Simulation summary

With N12-SX, we obtain for Au₃CaGeSn [P6̄m2, #187] a calculated energy gap of 0.00 eV.